Simulation summary

K2Co3V2O8(OH)2 [C2/m, #12] by r2SCAN+U => magnetic moment per atom 0.0 Bohr magnetons per atom
cubic perovskite CsMgF3, mobile holes (h⁺) by HSE06 with spin–orbit coupling => Seebeck coefficient α for a doping density of 1e+18/cm³ at 600 K 816 μV/K, Seebeck coefficient α for a doping density of 1e+19/cm³ at 600 K 618 μV/K, Seebeck coefficient α for a doping density of 1e+20/cm³ at 600 K 421 μV/K, Seebeck coefficient α for a doping density of 1e+21/cm³ at 600 K 231 μV/K
NaLiS [P4/nmm, #129], T/K = 300 by DFT (r2SCAN) => κL,a 4.6 W/mK, lattice thermal conductivity along the b axis 4.6 W/mK, κ_lat (c axis) 3.8 W/mK
InTe [R3m], holes by r2SCAN with spin–orbit coupling (remark: The undoped crystal's own electrons and holes change the coefficient by 10 μV/K or more up to 10¹⁸ per cm³ at 900 K, and the second set's often at heavier doping and lower temperature too. Those values hang on the gap, and on giving electrons and holes the same relaxation time. r2SCAN usually makes a gap too narrow. HSE06 gives these bands a gap of 0.90 eV) => peak τ-scaled power factor σS²/τ at 300 K 3.3 ×10¹⁰ W/(m K² s), peak τ-scaled power factor σS²/τ at 600 K 8.6 ×10¹⁰ W/(m K² s), peak τ-scaled power factor σS²/τ at 900 K 15 ×10¹⁰ W/(m K² s)